Simulation summary

LDA run on gallium oxide, (100)-cut slab, thickness of about 12 Å, with substitution of the outermost Ga by In finished: ionization energy = 6.94 eV
GFN1-xTB (tight binding) run on ordered In0.5Al0.5P0.5As0.5 [No. 31] finished: volume = 23.5 Å³/atom
r²SCAN run on WGeSi(100) slab [No. 107], 4.9 Å thick film finished: surface energy = 2.27 J/m2
MACE-MPA-0 (machine-learned potential) run on Ta2NbCN2 [Amm2] finished: shear modulus (Hill average) = 92.66 GPa, Young's modulus (Hill average) = 250.7 GPa, Poisson's ratio (Hill average) = 0.353, longitudinal speed of sound in a polycrystal = 5.868 km/s, transverse speed of sound in a polycrystal = 2.798 km/s, elastic Debye temperature = 414.2 K